Computed values

1. OH-terminated amorphous HfO₂ (6.7 OH nm⁻²), reaction C2H3O2* + H2O → AcOH + OH* at a full inhibitor layer of acetic acid (bound by AcOH + OH* → C2H3O2* + H2O; 6.7 per nm²), 1.19 nm² cell, gas at 10 Pa: transition-state theory on HSE06-D3(BJ)//r²SCAN+rVV10 (remark: r2SCAN+rVV10 missed its lab check on layers' densities and losses; one patch of a glass that a learned potential made; with estimated vibrations) Arrhenius-form activation energy for release of the gaseous product from the surface at 250 °C 0.59 eV, 250 °C desorption rate constant of the gaseous product, as log10(k/s⁻¹) 11.3